Calculations on RbSiH2 [C2] with GGA-PBEsol (remark: without LO-TO splitting) yield a highest phonon wavenumber at q = 0 (without LO–TO splitting) of 1877 cm⁻¹.
Calculations on Sn3PtS6Se2 [P3m1] (uniaxial [11-20] strain of +1.2%) with r2SCAN+D3(BJ) (remark: without LO-TO splitting) yield a highest phonon wavenumber at q = 0 (without LO–TO splitting) of 356 cm⁻¹.
With HSE06, we obtain for In2Ti2O7 [C2/m] (-3% biaxial strain in the (001) plane) (remark: without LO-TO splitting) a highest phonon wavenumber at q = 0 (without LO–TO splitting) of 931 cm⁻¹.
With GGA-PBEsol, we obtain for CdZn3S3Te [P3m1] (pressure: 2 GPa) (remark: without LO-TO splitting) a highest phonon wavenumber at q = 0 (without LO–TO splitting) of 345 cm⁻¹.
With PET-OMat-S (machine-learned potential), we obtain for BaCu2O4 [I41/a] (remark: without LO-TO splitting) a highest phonon wavenumber at q = 0 (without LO–TO splitting) of 639 cm⁻¹.
With PET-OMAD-S (machine-learned potential), we obtain for In3Ga2Bi5 [R3m] (at the lattice parameters of In3Ga2Sb5) (remark: without LO-TO splitting) a highest phonon wavenumber at q = 0 (without LO–TO splitting) of 191 cm⁻¹.
With GGA-PBEsol, we obtain for NbMo4 [R-3m] (at the lattice parameters of VMo4) (remark: without LO-TO splitting) a highest phonon wavenumber at q = 0 (without LO–TO splitting) of 279 cm⁻¹.
With r²SCAN, we obtain for ZnHgO2 [C2/c] (biaxial ε∥ = -3%, (001) plane) (remark: without LO-TO splitting) a highest phonon wavenumber at q = 0 (without LO–TO splitting) of 627 cm⁻¹.
With HSE06+D3(BJ), we obtain for In2Ga2S3Se [Cm] (+2% biaxial strain in the (100) plane) (remark: without LO-TO splitting) a highest phonon wavenumber at q = 0 (without LO–TO splitting) of 339 cm⁻¹.
With GGA-PBEsol, we obtain for Hg2GeSiAs4 [I-4] (+2% uniaxial strain along [001]) (remark: without LO-TO splitting) a highest phonon wavenumber at q = 0 (without LO–TO splitting) of 358 cm⁻¹.
Calculations on BaRhCoP2 [I-4m2] with PET-OMat-S (machine-learned potential) (remark: without LO-TO splitting) yield a highest phonon wavenumber at q = 0 (without LO–TO splitting) of 367 cm⁻¹.
With SevenNet-l3i5 (machine-learned potential), we obtain for VTiCN [R3m] (at 5 GPa) (remark: without LO-TO splitting) a highest phonon wavenumber at q = 0 (without LO–TO splitting) of 654 cm⁻¹.